Computed values

We ran r²SCAN+rVV10 on hexagonal Na2Cd(10-10) surface [P6_3/mmc, No. 194] and found that its E_surf is 0.19 J m-2.
When hexagonal TaWSi4(11-22) surface [P6_422, No. 181] is calculated with DFT (r2SCAN), the E_surf is 2.04 J m-2.
When monoclinic Co3AlSi5(310) surface [C2/c, No. 15] (ISPIN = 1) is calculated with DFT (r2SCAN), the E_surf is 1.65 J m-2.
We ran r²SCAN+rVV10 on monoclinic La2Zn3Cl12(10-2) surface [C2/c, No. 15] and found that its E_surf is 0.34 J m-2.
When the (0001) surface of KBe2(BO3)F2 [R32] (another cut) is calculated with DFT (r2SCAN) (remark: may be polar), the E_surf is 1.80 J m-2.
We ran DFT (r2SCAN) on orthorhombic Zr3GeN(130) surface [Cmcm, No. 63] and found that its E_surf is 1.62 J m-2.
When orthorhombic Ca2HfO4(101) surface [Pbam, No. 55] is calculated with DFT (r2SCAN), the E_surf is 1.25 J m-2.
When the (010) surface of SrCa2SnTe4 [Cm] is calculated with DFT (r2SCAN), the E_surf is 0.41 J m-2.